Calculated properties

formula, symmetry, system, method, remark, result
VZr3Te8, R-3m, "As_Te center (next to 1 V and 2 Zr), 1 in 16", rVV10, -, density of states within about 0.4 eV of the Fermi level 0.479 states/eV per atom; spin polarisation near the Fermi level 32.04 %; net spin moment of the cell 1.952 μB; largest spin moment on one atom 1.646 μB
W2Nb5, I4/mmm, "(100) slab, 8.0 Å film", hybrid DFT (HSE06), doubtful: it includes the strain energy of another functional's geometry, surface energy 2.99 J/m2
Ruddlesden-Popper Fe2Sr3O6, I4/mmm, "Cd_Fe center, 1 in 8", vdW-DF2, not the ground state; doubtful, spin polarisation near the Fermi level -64.15 %
PtSiS, Pca2_1, "(100) slab, 11.5 Å film", hybrid DFT (HSE06), doubtful: it includes the strain energy of another functional's geometry, surface energy 1.37 J/m2
GaAl2CuIr4, Fmm2, -, PET-OMAD-S (machine-learned potential), -, energy of mixing from Ir4CuGa3 and Ir4CuAl3 in the I4/mmm structure 3.971 meV/atom
Pt2Ir3La, P6/mmm, "K_La center, 1 in 6", hybrid DFT (HSE06), doubtful, substitution energy 5.24 eV
HfCo4Ge6, I-42m, "(001) surface, 12.8 Å film", DFT (PBEsol), -, work function 4.97 eV
Ti4FeZn, P4/mmm, "(110) surface, 8.3 Å film", SevenNet-l3i5 (machine-learned potential), -, surface energy 1.38 J/m2